{"formula": "wurtzite zinc monoselenide (112̄0) surface", "sg": "#186", "case": "6.1 Å film", "xc": "PBE", "calculated minimum vertical band gap [eV]": 2.236, "lab value": "bulk ZnSe (wurtzite, P63mc): band gap 2.8 eV (0 K, direct)"}
{"formula": "WCrB₂ (0 1 0) surface", "sg": "#38", "case": "9.1 Å film", "xc": "LDA", "remark": "doubtful", "density of states N(E) averaged over approximately E_F ± 0.2 eV [states/eV per atom]": 0.631}